Computed values

Sr4ZnIn (No. 123) by r2SCAN → 4d-projected local density of states at the Fermi level per eV per strontium atom 0.50, 3d-projected local density of states at the Fermi level per eV per zinc atom 0.005, 5s-projected local density of states at the Fermi level per eV per indium atom 0.046, 5p-projected local density of states at the Fermi level per eV per indium atom 0.48
Ba7LaRh3 (R3m) by r2SCAN+rVV10 → 5d-projected local density of states at the Fermi level per eV per barium atom 0.52, 5d-projected local density of states at the Fermi level per eV per lanthanum atom 0.52, 4f-projected local density of states at the Fermi level per eV per lanthanum atom 0.017, 4d-projected local density of states at the Fermi level per eV per rhodium atom 0.087
ordered Ba0.25Sr0.25Ca0.5 (No. 8) by r2SCAN → 5d-projected local density of states at the Fermi level per eV per barium atom 0.79, 4d-projected local density of states at the Fermi level per eV per strontium atom 0.49, 3d-projected local density of states at the Fermi level per eV per calcium atom 0.33
Ba2IrGe (No. 8) by r2SCAN+rVV10 → 5d-projected local density of states at the Fermi level per eV per barium atom 0.68, 5d-projected local density of states at the Fermi level per eV per iridium atom 0.82, 4s-projected local density of states at the Fermi level per eV per germanium atom 0.060, 4p-projected local density of states at the Fermi level per eV per germanium atom 0.55
Ba6RhN (No. 12) by r2SCAN+rVV10 → 5d-projected local density of states at the Fermi level per eV per barium atom 0.49, 4d-projected local density of states at the Fermi level per eV per rhodium atom 0.049, 2p-projected local density of states at the Fermi level per eV per nitrogen atom 0.21
Ba4PdN (No. 12) by r2SCAN+rVV10 → 5d-projected local density of states at the Fermi level per eV per barium atom 0.45, 4d-projected local density of states at the Fermi level per eV per palladium atom 0.028, 2p-projected local density of states at the Fermi level per eV per nitrogen atom 0.15
ordered FeGa0.5Al0.5 (No. 123) by r2SCAN → 3d-projected local density of states at the Fermi level per eV per iron atom 0.31, 4s-projected local density of states at the Fermi level per eV per gallium atom 0.006, 4p-projected local density of states at the Fermi level per eV per gallium atom 0.067, 3p-projected local density of states at the Fermi level per eV per aluminum atom 0.055
Mn3In2O8 (No. 2) by r2SCAN+U → 3d-projected local density of states at the Fermi level per eV per manganese atom 0.44, 5s-projected local density of states at the Fermi level per eV per indium atom 0.020, 5p-projected local density of states at the Fermi level per eV per indium atom 0.019, 2p-projected local density of states at the Fermi level per eV per oxygen atom 0.15